Within hybrid DFT (HSE06), the (100) face of C4H10N2O10Zn (space group C2/c, monoclinic) (O termination above 2 H, from the bulk band edges) is found to have an electron affinity χ of 2.86 eV.
The (01-18) face of MgZnTe2 (space group R3m, rhombohedral) (MgZnTe2 termination above MgZnTe2, from the bulk band edges) was studied in r2SCAN+rVV10, where its electron affinity χ equals 3.84 eV.
Within r2SCAN+U, the (001) face of Rb2VO(P2O7) (space group P2_12_12_1, orthorhombic) (O termination above O and O, from the bulk band edges) is found to have an electron affinity χ of 2.82 eV.
Within hybrid DFT (HSE06), the (001) face of double perovskite Sr2SmSbO6 (2 O termination above SmSb, from the bulk band edges) (remark: 4f levels left out) is found to have an electron affinity χ of 0.84 eV.